According to r²SCAN on HSE06 geometries, Va$_{\mathrm{N}}$–B$_{\mathrm{Al}}$ in w-aluminum nitride (charge +2, spin 1/2, about Cs symmetry, nucleus: Al with 4 N at 1.88 to 1.91 Å, 3.0 Å from the atom with the most spin, mean of 2 alike) (remark: the sign means little, as η is near 1) has a quadrupole coupling eQVzz/h of ²⁷Al of -2.21 MHz.